Simulation summary

Task: estimate the r2SCAN+rVV10 result for a wurtzite Zn0.67Mg0.33O(0001) film sandwiched between N-terminated ZrN(111) electrodes under short-circuit conditions (8 cation planes thick, ordered alloy with zigzag chains of the rarer cation, rock-salt ZrN strained to fit the film, abrupt single-domain model, planes counted from the interface that the polarization points away from) (remark: not checked against measurements; an electrode reconstructed).
Answer: PDOS of cation plane 7 at the Fermi level 0.00025 per eV per cation and PDOS of cation plane 8 at the Fermi level 0.0021 per eV per cation

Q: What does r2SCAN+rVV10 give for a shorted capacitor of tetragonal (P4mm) PbZr0.5Ti0.5O3 (001) between Rh-ended RhAl(001) electrodes (17 cation planes thick, ending in PbO, ordered alloy, CsCl-type RhAl strained to fit the film, abrupt single-domain model, planes counted from the interface that the polarization points away from) (remark: not checked against measurements; the electrode is strained by up to 5.2%)?
A: The PDOS of cation plane 7 at the Fermi level is 1.9e-05 per eV per cation, the PDOS of cation plane 8 at the Fermi level is 1.3e-06 per eV per cation, the PDOS of cation plane 9 at the Fermi level is 2.7e-06 per eV per cation, the PDOS of cation plane 10 at the Fermi level is 2e-06 per eV per cation, the PDOS of cation plane 11 at the Fermi level is 1.7e-05 per eV per cation and the PDOS of cation plane 12 at the Fermi level is 6.3e-05 per eV per cation.

Task: estimate the r2SCAN+rVV10 result for a shorted capacitor of wurtzite Al0.67Sc0.33N (0001) on Mo(110) and under Ti-ended TiN(111) (8 cation planes thick, ordered alloy with zigzag chains of the rarer cation, bcc Mo and rock-salt TiN strained to fit the film, abrupt single-domain model, polarized away from the top interface, planes counted from the interface that the polarization points away from) (remark: not checked against measurements; the top electrode is strained by up to 5.6%).
Answer: PDOS of cation plane 7 at the Fermi level 0.012 per eV per cation and PDOS of cation plane 8 at the Fermi level 0.054 per eV per cation

Q: What does r2SCAN+rVV10 give for a shorted MFM stack of IrAl(110)/o-Hf0.5Zr0.5O2(001) (Pca21)/IrAl(110) (8 cation planes thick, ordered alloy, CsCl-type IrAl strained to fit the film, abrupt single-domain model, polarization counted from cubic fluorite, polarized from bottom to top, with one O moved from the film's outermost layer into the electrode at the top interface, one per 79 Å², neutral cell, planes counted from the interface that the polarization points away from) (remark: not checked against measurements; an electrode reconstructed; the defect may be spread over several sites)?
A: The PDOS of cation plane 7 at the Fermi level is 0.0051 per eV per cation and the PDOS of cation plane 8 at the Fermi level is 0.090 per eV per cation.